First-principles data

revPBE gives SrBaMn₂O₅ (space group Pmmm, No. 47) a total magnetic moment per atom of 0.78 Bohr magnetons per atom. r²SCAN+rVV10 gives TiTaNbC₃ (space group I4mm, No. 107) (-1% uniaxial strain along [110]) a density of states N(E) averaged over approximately EF ± 0.2 eV of 0.317 states/eV per atom. GGA-PBEsol gives WP (space group P6̄m2, No. 187) an elastic constant C13 of 187.1 GPa, an elastic constant C33 of 549.2 GPa, an elastic constant C44 of 190.7 GPa, a ν (Hill average) of 0.254, a longitudinal sound velocity vl (polycrystalline) of 6.085 km s⁻¹ and a polycrystalline transverse sound velocity of 3.493 km s⁻¹. GGA-PBE predicts that AgTaO₃ (space group Cmcm, No. 63) has an enthalpy of formation of -1.93 eV/atom. GGA-PBE predicts that HfSi₅C₄Ge₂ (space group Pmm2, No. 25) (-1.6% biaxial strain in the (100) plane) (remark: doubtful) has an elastic strain energy of 6.730 meV/atom. GGA-PBEsol gives Sr2ZrFeO6 (space group Fm-3m) a density of states N(E) averaged over approximately EF ± 0.2 eV of 0.359 states/eV per atom, a degree of spin polarisation around EF of -99.98 % and a largest on-site spin moment of 1.696 μ_B. PBE+U gives LiCoOSe (space group R3m, No. 160) (at 6 GPa) an average volume per atom of 11.9 Å^3/atom. GFN1-xTB (tight binding) gives GeSi₂N₄ (space group Imma, No. 74) (-1.6% biaxial strain in the (001) plane) a harmonic mean of the directional hole effective masses of 1.393 m_e, an elastic strain energy of 6.784 meV/atom and a mean biaxial stress (tension positive) of -7.441 GPa.